{"formula": "bare monoclinic-phase HfO2 (-111) substrate", "case": "Si atom (in Cl4Si2; bonded to 2 Cl and Si, and to O of the surface; one of 2 alike) of reacted Si2Cl6 (split into Cl4Si2 (on Hf and O) and 2 × Cl (on Hf)), surface coverage 0.76 nm⁻²", "xc": "r²SCAN ΔSCF on r²SCAN+rVV10 geometries", "remark": "not checked against measurements; other products may be lower", "core-level Si 2p3/2 binding-energy shift (relative to Si bonded to 3 Cl and Si in gaseous Si2Cl6) [eV]": -1.16, "initial-state part of the Si 2p3/2 shift (relative to Si bonded to 3 Cl and Si in gaseous Si2Cl6) [eV]": -0.26, "final-state (screening) part of the Si 2p3/2 shift (relative to Si bonded to 3 Cl and Si in gaseous Si2Cl6) [eV]": -0.90}
{"formula": "gaseous isopropoxodimethylaluminium (AlMe2(OiPr))", "case": "C atom (bonded to 3 H and C; one of 2 alike), free molecule", "xc": "r²SCAN ΔSCF on r²SCAN+rVV10 geometries", "remark": "its lab check passed, but lacked some of these elements", "core-level C 1s binding energy (from the vacuum level, calibrated to one measured line) [eV]": 290.29, "core-level C 1s binding-energy shift (relative to C bonded to 4 H in gaseous CH4) [eV]": -0.55, "initial-state part of the C 1s shift (relative to C bonded to 4 H in gaseous CH4) [eV]": 0.10, "final-state (screening) part of the C 1s shift (relative to C bonded to 4 H in gaseous CH4) [eV]": -0.65}
{"formula": "the aqueous cleavage of the Si-O bond of Si(OSiH3)3-OH (a cluster model of SiO2) by H2PO4⁻", "case": "3 further explicit waters, etchant at 1 mol/L, associative path", "xc": "r²SCAN-D4/SMD//B3LYP-D4", "remark": "this method missed its lab check", "Gibbs energy of the reactant complex relative to the separated reactants (25 °C) [kJ/mol]": 7.1, "Gibbs energy of the first transition state relative to the separated reactants (Si-O forms, 25 °C) [kJ/mol]": 46.6, "Gibbs energy of the intermediate relative to the separated reactants (adduct, 25 °C) [kJ/mol]": 32.3, "Gibbs energy of the second transition state relative to the separated reactants (Si-O breaks and H transfer, 25 °C) [kJ/mol]": 43.0, "Gibbs energy of the product complex relative to the separated reactants (25 °C) [kJ/mol]": 9.6}
{"formula": "In2O3 with an amorphous structure", "case": "O atom (bonded to 4 In at 2.05 to 2.20 Å), quenched structure 1, no defects", "xc": "DFT (r2SCAN)", "remark": "such values missed their lab check; a learned potential made the glass", "quadrupole coupling C_Q of ¹⁷O [MHz]": 3.06, "field-gradient asymmetry η": 0.84}
{"formula": "the reaction cyclo[CH2CH2CH2CH2CH]* → cyclo[CH2CH2CH2CHCH]* + H* on Si-terminated HfSi(210) (axes b < c < a)", "xc": "RPBE//rev-vdW-DF2", "remark": "not checked against measurements", "reaction energy (each species adsorbed separately) [eV]": 0.01}
{"formula": "Sc-doped tetragonal (P42/nmc) Hf0.5Zr0.5O2 with Sc on 18.8% of cation sites and compensating vacancies on 4.69% of O sites", "case": "zero pressure, one Hf13Zr13Sc6O61 SQS", "xc": "r²SCAN+rVV10", "remark": "the tetragonal cell is distorted, and is tetragonal only on average; nearer to cubic than to tetragonal", "density [g/cm³]": 7.522, "effective polar phonon frequency [cm-1]": 259}
{"formula": "amorphous In-Ga-Zn oxide (In:Ga:Zn = 2:1:2)", "case": "In atom (bonded to 4 O; to 5 O without the defect; 2.59 Å from the defect) at an O vacancy holding one H (charge +1; as H on metal; the missing O was bonded to 3 In and 1 Zn; nearest metals Zn at 1.8 Å, In at 2.2 Å, In at 2.4 Å, In at 2.6 Å and In at 3.2 Å)", "xc": "LAK on r²SCAN geometries", "remark": "such values missed their lab check, which had only other elements; a learned potential made the glass; the sign means little, as η is near 1", "quadrupole coupling C_Q of ¹¹⁵In [MHz]": 233}
{"formula": "clean anatase TiO2(101) surface", "case": "ordered monolayer of the carboxylic acid C9H18O2 (R-COOH → RCOO* + H*, R = octyl, H* on a surface anion), 5.17 molecules/nm², 2 per cell", "xc": "rev-vdW-DF2", "remark": "this kind of calculation missed its lab check; such tilts were far too large", "mean tilt of the tails from the surface normal [degrees]": 13.5}
{"formula": "dissociation of adsorbed CCCC into 2 adsorbed C2 on Rh(111)", "xc": "non-spin-polarized r²SCAN+rVV10//rev-vdW-DF2 in VASP", "remark": "the same calculation in rev-vdW-DF2 missed its lab check; these minima needn't be the lowest", "forward barrier from the local minimum just before the transition state [eV]": 1.584, "reverse barrier from the local minimum just after the transition state [eV]": 1.482}
{"formula": "gas-phase reaction MgH2 + H2O → MgH(OH) + H2", "xc": "ωB97M-V//PBE0-D3(BJ)", "remark": "not checked against measurements; the reactants first form a complex; the barrier from the reactants' complex may be much higher", "activation enthalpy at 298 K (one step, from separated reactants) [kJ/mol]": -36.5, "Gibbs energy of activation at 298 K and 1 bar (one step, from separated reactants) [kJ/mol]": -4, "Gibbs energy of activation at 500 K and 1 bar (one step, from separated reactants) [kJ/mol]": 19, "Gibbs energy of activation at 700 K and 1 bar (one step, from separated reactants) [kJ/mol]": 42}
{"formula": "Ir adatom on free-standing monovacancy graphene (one C atom missing)", "xc": "r²SCAN+rVV10", "remark": "not checked against measurements; leaving the opening costs more", "barrier to pass through the sheet from where it lands [eV]": 3.51}
{"formula": "CH3N(CH3)CH2CHN(CH3)CH3(a) → CH3N(CH3)CH2CN(CH3)CH3(a) + H(a) on the Ni(111) facet", "xc": "r²SCAN+rVV10//rev-vdW-DF2", "remark": "the same calculation in rev-vdW-DF2 missed its lab check", "activation barrier from the adsorbed reactant [eV]": 0.45}
{"formula": "gaseous WCp(NO)⁺", "case": "doublet, cation of: (cyclopentadienyl)(nitrosyl)tungsten", "xc": "ωB97X-D3(BJ)", "zero-point energy [eV]": 2.543}
{"formula": "non-crystalline In-Zn oxide of metal composition In:Zn = 2:1", "case": "In atom (neighbours O at 2.04, 2.18, 2.24 and 2.30 Å; H at 1.81 Å; nearest metal In at 3.31 Å; 1.81 Å from the defect) at an O vacancy holding one H (charge +1; as H on metal; the missing O was bonded to 3 In; nearest metals In at 1.8 Å, In at 2.1 Å, In at 3.5 Å, In at 3.6 Å and In at 3.6 Å)", "xc": "DFT (r2SCAN)", "remark": "such values missed their lab check, which had only other elements; a learned potential made the glass; includes a lasting rearrangement of the glass", "quadrupole coupling C_Q of ¹¹⁵In [MHz]": -290, "field-gradient asymmetry η": 0.21}
{"formula": "gas-phase reaction Mo(iPrCp)2H2 → Mo(iPrCp)2 + H2", "xc": "ωB97M-V//PBE0-D3(BJ)", "remark": "not checked against measurements", "reaction enthalpy at 298 K [kJ/mol]": 106.2, "Gibbs energy of reaction at 298 K and 1 bar [kJ/mol]": 64, "Gibbs energy of reaction at 500 K and 1 bar [kJ/mol]": 35, "Gibbs energy of reaction at 700 K and 1 bar [kJ/mol]": 6}
{"formula": "ClF3(ads) on bare monoclinic-phase ZrO2(-111)", "case": "molecular adsorbate, areal density 0.75 nm⁻²", "xc": "r²SCAN+rVV10", "remark": "at best metastable, as a reacted form is lower in r2SCAN+rVV10", "deformation energy of the surface [eV]": 0.54, "deformation energy of the adsorbate [eV]": 0.75, "interaction energy of the deformed adsorbate and surface [eV]": -3.15, "nonlocal dispersion term of the adsorption energy [eV]": -0.27, "zero-point energy change on adsorption [eV]": 0.02, "highest harmonic wavenumber of the adsorbate [cm-1]": 598}